DFT results

| formula | symmetry | case | method | result |
|---|---|---|---|---|
| CoFe14Ni | Cmmm | - | PBEsol | DOS near EF (about ±0.4 eV) 0.932 states/eV per atom; spin polarization near the Fermi level 3.42 %; largest atomic spin magnetic moment 2.399 μ_B |
| ScVBr6 | P-31m | - | PBE+D3(BJ) | average volume per atom 29.2 A^3/atom |
| O3SbTl | R-3 | - | PBE0@PBE | computed Eg (direct) 4.118 eV |
| ordered Ga0.375Al0.625As | P3m1 | (11-20) in-plane biaxial strain of +2.4% | r2SCAN | lattice parameter along the a axis 4.062 angstrom; c-axis length 26.98 angstrom; crystallographic density Dx 4.140 g/cc; mean nearest-neighbor separation 2.471 angstrom; d_min(As–first shell) 2.469 angstrom; first-shell As bond distance (max.) 2.513 angstrom |